First-principles data

compound	system	theory	remark	result
interface between bcc W(110) and fcc Cu(111) containing 7 carbon atoms per square nanometer	from bottom to top, interface supercell of 14:18 surface cells, strain no more than 1.3%, close-packed rows 6° off those of the crystal before	RPBE	the same calculation in r2SCAN missed its lab check; an idealized interface; a lower structure may exist	work of separation (at the weakest cut) 1.96 J/m²
(110) surface of molybdenum with a 2×1 superstructure of oxygen in threefold hollows at half-monolayer coverage	surface Mo atom (bonded to O, H and 10 Mo; 1.2 Å below the adsorbate-free surface's top heavy atom) beside the adsorbed product of the step MeOH → OMe* + H* (MeOH dissociates at a bond to H), adsorbed at an areal density of 0.89/nm²	RPBE ΔSCF on r2SCAN+rVV10 geometries	the product may have lower forms	core-level Mo 3d5/2 binding energy (from the Fermi level, calibrated to one measured line) 228.05 eV; core-level Mo 3d5/2 binding-energy shift (relative to the substrate's own line) 0.16 eV